DFT results

CaZr₄Zn₅ (P4/mmm), (101) slab, 6.6-Å-thick slab | DFT-PBEsol | density of states within about 0.2 eV of the Fermi level: 1.244 states/eV per atom
Hf₅N₄ (I4/m) | mTASK | density of states within about 0.2 eV of the Fermi level: 0.375 states/eV per atom